At the PET-OMAD-S (machine-learned potential) level, rutile GeO2 (P42/mnm) (+1% biaxial strain in the (001) plane, other dimensions held) shows a strain energy of 2.609 meV atom⁻¹ and a direction-averaged in-plane stress σ_ip (positive for tension) of 4.293 GPa.